Computed values

r2SCAN+U gives nickel metaborate [#15] an elastic constant (C11) of 369 GPa, an elastic constant (C12) of 130 GPa, an elastic constant (C13) of 109 GPa, an elastic constant (C22) of 323 GPa, an elastic constant (C23) of 150 GPa and an elastic constant (C33) of 471 GPa.
r²SCAN gives In6 Y5 Zr1 [#12] a formation energy of -0.56 eV/atom.
r2SCAN shifted to the HSE06 gap predicts that Li2 Na1 O4 Ta1 [#121] has an onset of direct absorption at 1 per μm of 7.33 eV, a calculated onset above band gap of 0.81 eV, an onset of direct absorption at 10 per μm of 7.48 eV, a direct absorption at 589 nm of 0.00 per μm and an efficiency of an ideal solar cell 0.5 μm thick by direct absorption of 0.0 %.
r2SCAN+rVV10 gives Bi1 Cl6 Lu1 [#5] a nearest neighbours (Lu–Cl) of 2.59 Å and a nearest neighbours (Bi–Cl) of 2.72 Å.
r²SCAN gives Al5 Ir2 [#66] a states at Fermi level with spin-orbit coupling of 0.23 per eV per atom and a cohesive energy with spin-orbit coupling of 5.13 eV/atom.
HSE06 predicts that CdNpTiO6 [P-31c] has a calculated band gap of 3.46 eV.
r²SCAN predicts that Cu1 S3 Sc1 Sn1 [#36] has a mean Bader charge (Cu) of 0.47 e, a mean Bader charge (Sc) of 1.84 e, a mean Bader charge (Sn) of 1.14 e and a mean Bader charge (S) of -1.15 e.
r²SCAN gives Ir3 Ti4 Zn1 [#69] a states at Fermi level with spin-orbit coupling of 0.81 per eV per atom and a cohesive energy with spin-orbit coupling of 5.66 eV/atom.